DFT results

Formula, System, Method, Remark, "log10 of the surface reaction rate constant relative to the adsorbed state, k in s⁻¹, T = 250 °C"
amorphous HfO2 with 6.7 OH per nm², "reaction O-H* + CoCp(CO)2 → O-Co(CO)2* + CpH (CoCp(CO)2 = dicarbonyl(cyclopentadienyl)cobalt), 1.19 nm² cell, gas at 10 Pa", transition-state theory on ωB97M-V//r²SCAN+rVV10, r2SCAN+rVV10 missed its lab check on sticking probabilities; one patch of a glass that a learned potential made; other bonds change too; the saddle may be that of another motion; with estimated vibrations, -7.0